First-principles data

trigonal LiAl₃Ti₂O₉ (P3) / r²SCAN / flatness of the minimum-surface-energy crystal shape: 1.09
tetragonal NdMnSbO (P4/nmm) / r²SCAN / flatness of the minimum-surface-energy crystal shape: 1 / average surface energy of the equilibrium crystal shape: 0.89 J/m^2 / ΔE_f (5 nm particle): -1.766 eV per atom